SOGGA predicts that BeAg2SnTe3Se (P1) has an enthalpy of mixing ΔH_mix from the I-4 end members BeAg2SnSe4 and BeAg2SnTe4 of 5.995 meV atom⁻¹. LDA predicts that rock-salt magnesium selenide (Fm-3m) (-3% uniaxial strain along [111], other dimensions held) has an E(ε) − E(0) of 7.367 meV atom⁻¹ and a uniaxial tensile stress (negative in compression) of -3.961 GPa.